HSE run on zinc-blende gallium(III) arsenide (F-43m), (S_As–H_i) defect complex, charge +1, spin 1/2, about C3v symmetry, nucleus: Ga with 4 As at 2.44 to 2.45 Å, 5.86 Å from the atom with the most spin, mean of 3 alike (remark: this charge is never the stable one; the isotropic part lacks core polarization) finished: Fermi contact term for ⁶⁹Ga = 18.6 MHz, Ga-69 dipolar hyperfine constant A_dip (A∥ = A_iso + 2A_dip) = 1.30 MHz
r²SCAN on HSE06 geometries run on wurtzite GaN (P63mc), B on Ga's site next to Fe on Ga's site, charge +1, spin 3, about C1 symmetry, nucleus: Ga with 4 N at 1.93 to 1.95 Å, 5.5 Å from the atom with the most spin (remark: a state with opposed spins is lower; not HSE06's ground state; the isotropic part lacks core polarization; in a test radical the isotropic part was over 25% off the all-electron value) finished: Fermi contact term for ⁶⁹Ga = -16.7 MHz, Ga-69 dipolar hyperfine constant A_dip (A∥ = A_iso + 2A_dip) = -0.13 MHz
r²SCAN on HSE06 geometries run on monoclinic gallia, point defect Pd_Ga, charge -1, spin 1, on the Ga site with 6 O at a mean 2.00 Å, about Cs symmetry, nucleus: Ga with 6 O at 1.95 to 2.10 Å, 3.1 Å from the atom with the most spin, mean of 2 alike (remark: the isotropic part lacks core polarization; in a test radical the isotropic part was over 25% off the all-electron value) finished: Fermi contact term for ⁶⁹Ga = -11.2 MHz, Ga-69 dipolar hyperfine constant A_dip (A∥ = A_iso + 2A_dip) = 0.31 MHz